We ran DFT-r2SCAN on BaAl2 (P6/mmm) and found that its L* is 66, its colour parameter a* is -9, its CIE b* is -14 and its C* value in CIELAB color space is 17.

When La6Mg23P (lanthanum magnesium phosphide) (Fm-3m) is calculated with DFT-r2SCAN, the L* is 86, the colour parameter a* is -1, the CIE b* is 9 and the C* value in CIELAB color space is 9.

When Hf2Rh2Ag intermetallic (P4/mbm) is calculated with DFT-r2SCAN, the L* is 74, the colour parameter a* is 0.00, the CIE b* is 5 and the C* value in CIELAB color space is 5.

When NbMoRh6 intermetallic (P4/mmm) is calculated with DFT-r2SCAN, the L* is 87, the colour parameter a* is -1, the CIE b* is 0.00 and the C* value in CIELAB color space is 1.

When Sr2Zn4InAl3 intermetallic (P-4m2) is calculated with DFT-r2SCAN, the L* is 80, the colour parameter a* is -2, the CIE b* is 3 and the C* value in CIELAB color space is 4.

We ran DFT-r2SCAN on CaGeLa2N (P4/mmm) and found that its L* is 69, its colour parameter a* is 1, its CIE b* is -4 and its C* value in CIELAB color space is 4.

We ran DFT-r2SCAN on La6Mg2CoN (lanthanum magnesium cobalt nitride) (I4/m) and found that its L* is 79, its colour parameter a* is -4, its CIE b* is 7 and its C* value in CIELAB color space is 8.

We ran DFT-r2SCAN on Mn8N (I4/mmm) and found that its L* is 71, its colour parameter a* is 0.00, its CIE b* is 5 and its C* value in CIELAB color space is 5.

We ran DFT-r2SCAN on Sc4NiRu2Zn intermetallic (R-3m) and found that its L* is 71, its colour parameter a* is 4, its CIE b* is 1 and its C* value in CIELAB color space is 4.

We ran DFT-r2SCAN on Ca2Cu5Al12 (R-3m) and found that its L* is 88, its colour parameter a* is -1, its CIE b* is 1 and its C* value in CIELAB color space is 1.

When Ni2ZnGa4 intermetallic (R-3m) is calculated with DFT-r2SCAN, the L* is 80, the colour parameter a* is 4, the CIE b* is 1 and the C* value in CIELAB color space is 4.

We ran DFT-r2SCAN on La2N3Si (Cmce) and found that its L* is 41, its colour parameter a* is 0.00, its CIE b* is -15 and its C* value in CIELAB color space is 15.